First-principles data

| Compound | Symmetry | Method | Remark | Formation energy [eV per atom] |
|---|---|---|---|---|
| ordered Sn0.25Ge0.75Se | Pmmm | PET-MAD-S 1.6 (machine-learned potential) | - | -0.19 |
| Sc3VN4 | P2/c | optPBE-vdW | doubtful: it includes the strain energy of another functional's geometry | -1.83 |
| Rb2Na2Li2SbP | Pm | LDA | doubtful: it includes the strain energy of another functional's geometry | -0.46 |
| Mg2HgZnS4 | P3m1 | MACE-MPA-0 (machine-learned potential) | - | -0.93 |
| ScAuSe2 | R-3m | r2SCAN+SOC | doubtful: it includes the strain energy of another functional's geometry | -0.95 |
| TiNb3P4 | Pmm2 | vdW-DF3-opt1 | - | -0.86 |
| HfSnPtSe6 | R3 | r2SCAN+rVV10 | doubtful: it includes the strain energy of another functional's geometry | -0.75 |
| CoCu2 | P-3m1 | LAK | - | 0.07 |
| AgMnTe2 | R3m | SCAN | not the ground state; doubtful: it includes the strain energy of another functional's geometry | -0.24 |
| Sn3Se4 | P21/c | MS0 | doubtful: it includes the strain energy of another functional's geometry | -0.25 |
| Sc3S4 | C2/m | TM | doubtful: it includes the strain energy of another functional's geometry | -2.08 |
| TiWS2Se2 | P-3m1 | LDA | - | -0.98 |